r2SCAN+rVV10 gives In/Gd co-doped zinc-blende AlN (16.7% In and 16.7% Gd, as fractions of cation sites) (zero pressure, one Al$_{32}$In$_{8}$Gd$_{8}$N$_{48}$ SQS) (remark: not checked against measurements) a unit-cell dimension a of 4.618 Å.
r2SCAN+rVV10 predicts that zinc blende Al0.75Sc0.25N with Ca on 8.33% of the cation sites and Ti on 8.33% of the cation sites (stress-free, one quasi-random Al28Sc12Ti4Ca4N48 cell) (remark: not checked against measurements) has a unit-cell dimension a of 4.578 Å.
PBEsol predicts that AlAs in F$\bar{4}$3m (hydrostatic pressure fixed at 4 GPa) has a length of lattice vector a of 5.582 Å. Measurements on AlAs (F-43m) at ambient pressure find a = 5.66 Å (298 K).
LDA predicts that AlN:Zn,Ge (4.17 and 4.17 cat%, respectively), layered hexagonal structure with the layers fixed flat (zero pressure, one Al$_{44}$Zn$_{2}$Ge$_{2}$N$_{48}$ SQS) (remark: not checked against measurements) has a unit-cell dimension a of 3.278 Å and a unit-cell dimension along the c axis of 4.145 Å.
PBEsol gives RuSi in Pm-3m (under a constant hydrostatic tension of 2 GPa) a length of lattice vector a of 2.918 Å. Experimentally, RuSi (α, CsCl type, Pm-3m) at ambient pressure has a = 2.9 Å.
r2SCAN+rVV10 gives the anatase polymorph of TiO$_{2}$ with 2 Zn and 4 Sb incorporated substitutionally at Ti sites for every 12 formula units (lowest arrangement found, stress-free, space group Cc, the ideal anatase cell's axes a ≤ b) (remark: not checked against measurements) a length of lattice vector a of 3.841 Å, a b of 3.850 Å, a length of lattice vector c of 9.780 Å and a V$_{cell}$/Z of 36.16 Å³.
r2SCAN predicts that B4 ZnO with 8.33% S occupancy of the anion site (Zn$_{48}$O$_{44}$S$_{4}$ periodic cell, no epitaxial constraint, relaxed lattice) (remark: not checked against measurements) has a unit-cell dimension a of 3.279 Å and a unit-cell dimension along the c axis of 5.294 Å.
r2SCAN+rVV10 predicts that layered hexagonal (held flat) AlN with O on 6.25% of the anion sites and compensating vacancies on 2.08% of the cation sites (clamped to the wurtzite phase's (0001) plane at +3% biaxial strain, Al47N45O3 cell) (remark: not checked against measurements) has a unit-cell dimension a of 3.197 Å and a unit-cell dimension along the c axis of 4.236 Å.
LDA gives rock-salt MgO with 2 Ge for Mg and 2 Mg vacancies in 16 formula units (lowest arrangement found, stress-free, space group P4/mmm, pseudocubic axes a ≤ b ≤ c) (remark: not checked against measurements) a length of lattice vector a of 4.086 Å, a b of 4.182 Å, a length of lattice vector c of 4.182 Å and a V$_{cell}$/Z of 17.86 Å³.
PBEsol predicts that a (110) superlattice of rock-salt MgO and ZnO (2 and 2 cation planes in turn, stress-free, space group Pmmn, pseudocubic axes a ≤ b) (remark: not checked against measurements) has a length of lattice vector a of 4.240 Å, a b of 4.240 Å, a length of lattice vector c of 4.237 Å, a V$_{cell}$/Z of 19.04 Å³ and a maximum lattice angle deviation from 90° of 0.3 deg.
r2SCAN+rVV10 gives Ca/Nb co-doped rocksalt GaN with 33.3% Ca and 16.7% Nb on the cation sites (zero pressure, one Ga$_{24}$Ca$_{16}$Nb$_{8}$N$_{48}$ SQS) (remark: not checked against measurements) a unit-cell dimension a of 4.568 Å.
LDA predicts that scandium-doped rocksalt Zn$_{0.67}$Mg$_{0.33}$O, dopant site fraction 12.5%, compensating cation-vacancy site fraction 6.25% (zero pressure, one Zn$_{23}$Mg$_{16}$Sc$_{6}$O$_{48}$ SQS) (remark: not checked against measurements) has a unit-cell dimension a of 4.221 Å.
PBEsol gives cubic zinc-blende ZnO with Sc substituted on 8.33% of the cation sites and 4.17% of the cation sites left vacant for charge compensation (zero pressure, one Zn$_{42}$Sc$_{4}$O$_{48}$ SQS) a unit-cell dimension a of 4.549 Å.
PBEsol predicts that perovskite-phase SrZrO$_{3}$ with Sn occupying 6 of the Zr sites in 8 formula units (one stress-free SQS supercell, P21/m symmetry, a$_{pc}$ ≤ b$_{pc}$ ≤ c$_{pc}$) (remark: not checked against measurements) has a length of lattice vector a of 4.055 Å, a b of 4.055 Å, a length of lattice vector c of 4.057 Å, a V$_{cell}$/Z of 66.71 Å³, an average inter-octahedral bond angle at the shared anions of 156.2 deg and a maximum lattice angle deviation from 90° of 0.3 deg.
PBEsol gives Mg/Si co-doped rocksalt Al$_{0.75}$Sc$_{0.25}$N with 8.33% Mg and 8.33% Si on the cation sites (zero pressure, one Al$_{28}$Sc$_{12}$Si$_{4}$Mg$_{4}$N$_{48}$ SQS) (remark: not checked against measurements) a unit-cell dimension a of 4.179 Å.
LDA predicts that GaN:Mg,W (37.5 and 12.5 cat%, respectively), layered hexagonal structure with the layers fixed flat (zero pressure, one Ga$_{24}$Mg$_{18}$W$_{6}$N$_{48}$ SQS) (remark: not checked against measurements; an electronic state is unsure) has a unit-cell dimension a of 3.416 Å and a unit-cell dimension along the c axis of 4.473 Å.
HSE06 predicts that wurtzite GaN alloyed with Ca and Nb at 25% and 12.5% of the cation sites, respectively (zero pressure, one Ga$_{30}$Ca$_{12}$Nb$_{6}$N$_{48}$ SQS) (remark: not checked against measurements) has a unit-cell dimension a of 3.366 Å and a unit-cell dimension along the c axis of 5.447 Å.
r2SCAN+rVV10 predicts that BaTiO$_{3}$ in the perovskite structure with 6 Ca and 6 Hf substituting for Ba and Ti, respectively, per 8 f.u. (a single unstressed quasirandom cell of Cc symmetry, pseudocubic lattice parameters a ≤ b ≤ c) (remark: not checked against measurements) has a length of lattice vector a of 3.990 Å, a b of 3.990 Å, a length of lattice vector c of 4.012 Å and a V$_{cell}$/Z of 63.87 Å³.
PBEsol gives Li/Hf co-doped rocksalt AlN with 8.33% Li and 16.7% Hf on the cation sites (zero pressure, one Al$_{36}$Hf$_{8}$Li$_{4}$N$_{48}$ SQS) (remark: not checked against measurements) a unit-cell dimension a of 4.173 Å.
LDA predicts that Ca/Sn co-doped zinc-blende GaN (4.17% Ca and 4.17% Sn, as fractions of cation sites) (zero pressure, one Ga$_{44}$Ca$_{2}$Sn$_{2}$N$_{48}$ SQS) (remark: not checked against measurements) has a unit-cell dimension a of 4.504 Å.
PBEsol predicts that planar-constrained hexagonal h-Zn$_{0.67}$Mg$_{0.33}$O doped with Hf on 4.17% of cation sites and charge-balanced by 4.17% cation vacancies (zero pressure, one Zn$_{28}$Mg$_{16}$Hf$_{2}$O$_{48}$ SQS) (remark: not checked against measurements) has a unit-cell dimension a of 3.453 Å and a unit-cell dimension along the c axis of 4.394 Å.
r2SCAN+rVV10 gives Ruddlesden-Popper Sr5Ti4O13 with 2 K for Sr and 2 Ta for Ti in 2 formula units (lowest arrangement found, stress-free, space group C2, the ideal Ruddlesden-Popper cell's axes a ≤ b) (remark: not checked against measurements) a length of lattice vector a of 3.904 Å, a b of 3.904 Å, a length of lattice vector c of 36.580 Å, a V$_{cell}$/Z of 278.73 Å³ and an average inter-octahedral bond angle at the shared anions of 171.4 deg.
LDA gives halite-structured Zn$_{0.67}$Mg$_{0.33}$O with a cation-site Na occupancy of 8.33% and compensating oxygen vacancies making up 4.17% of the O sublattice (zero pressure, one Zn$_{28}$Mg$_{16}$Na$_{4}$O$_{46}$ SQS) (remark: not checked against measurements) a unit-cell dimension a of 4.219 Å.
PBEsol predicts that layered hexagonal (held flat) AlN with Sb on 4.17% of the cation sites (stress-free, one quasi-random Al46Sb2N48 cell) (remark: not checked against measurements) has a unit-cell dimension a of 3.332 Å and a unit-cell dimension along the c axis of 4.209 Å.